Calculated properties

the study of doping limits (r2SCAN, against HSE06's band edges) gives Ag2Zn2TeO6 in C2/m, No. 12 a p-type doping limit relative to the valence band maximum of 1.36 eV.

r2SCAN+rVV10 predicts that CrIn31P32 in Cmm2 has a ΔHf of -0.3 eV per atom.